Computed values

Crystal	Theory	Remark	Result
film of largely disordered HfNi on a-ZrO₂, with 7 interfacial O atoms per nm²	r2SCAN with HSE06 band edges	a learned potential made the glass; doubtful	hole barrier 4.171 eV
Pm-3m SrTl(110) on Pmc21 AlInN2(100) [wurtzite (11-20)]	r2SCAN+rVV10	-	shortest distance across 2.31 Å; interface dipole -1.11 eV
Ba₄Sb₂O(101) (I4/mmm)/Si₂N₂O(110) (Cmc2₁) heterojunction	r2SCAN+rVV10 with HSE06 band edges	-	valence offset (film less substrate) 2.82 eV; conduction offset (film less substrate) -2.87 eV
film of crystalline W₃Mo on a-Al₂O₃, with 2 interfacial O atoms per nm²	r2SCAN meta-GGA	a learned potential made the glass	work function of the parted electrode 4.837 eV; unrelaxed work of separation 1.862 J/m²
Pd(111)/BeO(101̄0) interface	r2SCAN+rVV10	-	spacing 2.35 Å
ScCu deposited on AlGaAs₂(001)	r2SCAN with HSE06 band edges	this method failed its lab check	electron barrier 0.51 eV; hole barrier 1.23 eV
Co₂Al₉(001) (P2₁/c) on top of LuRh₂(111) (Fd3̄m)	r2SCAN+rVV10	-	work of separation 4.48 J/m²; shortest distance across 2.34 Å; contact potential -1.09 eV
Pm-3m YbIn(100) on I41/a SrWO4(001)	r2SCAN+rVV10	-	shortest distance across 2.25 Å; interface dipole 0.15 eV
PaOBr₃(001) (C2/m) on top of RbSmSe₂(101̄1) (R3̄m)	r2SCAN+rVV10	-	work of separation 0.37 J/m²; shortest distance across 2.90 Å; interface dipole 1.35 eV
LaRh(010) (Cmcm) on top of CrO₂(100) (P4₂/mnm)	r2SCAN+rVV10	-	work of separation 3.11 J/m²; shortest distance across 2.33 Å; contact potential -3.57 eV
a-Al₀.₇Si₀.₃O₁.₆₅–4H-SiC interface	r2SCAN with hybrid band edges	a learned potential made the glass; this method failed a lab check: barrier for electrons	electron barrier 1.546 eV
Cu₃Al(100) (Pmmn) on top of PdCoO₂(011̄2) (R3̄m)	r2SCAN+rVV10	-	work of separation 2.24 J/m²; shortest distance across 1.89 Å; contact potential -0.10 eV
Ga₀.₈₇₅In₀.₁₂₅As/Ga₀.₇₅In₀.₂₅As heterostructure, pseudomorphic on GaAs(001)	HSE06 with spin–orbit coupling	-	electron barrier from the first layer into the second -0.092 eV; hole barrier from the first layer into the second -0.048 eV; computed first layer's gap 1.089 eV; computed second layer's gap 0.950 eV
Cu₃Au(111)/Al-terminated LiAlO₂(101) interface	r2SCAN+rVV10	-	spacing 1.63 Å
AlP(110) (F4̄3m) on top of Ag₂GeS₃(100) (Cmc2₁)	r2SCAN+rVV10	-	work of separation 0.69 J/m²; shortest distance across 2.30 Å; interface dipole 0.31 eV
P63/mmc V2AlC(0001) on Fm-3m Rb2PtCl6(111)	r2SCAN+rVV10	this method failed a lab check: work of separation	work of separation 1.85 J/m²